Q: What does r2SCAN+rVV10 give for C10H15N3O4 (Pc)?
A: The average Bader volume of C is 9.3 Å3, the average Bader volume of H is 5.3 Å3, the average Bader volume of O is 16.9 Å3 and the average Bader volume of N is 11.0 Å3.